DFT results

## surface reaction Al(CH3)2F_ads → Al(CH3)F_ads + CH3_ads on Al3Ta(110), Al termination
optB88-vdW//rev-vdW-DF2 results
remark: the same calculation in rev-vdW-DF2 missed its lab check; the saddle has no imaginary mode on a rigid slab
forward activation barrier from the adsorbed reactant: 0.49 eV
transition-state energy relative to the gas-phase reactant: -1.05 eV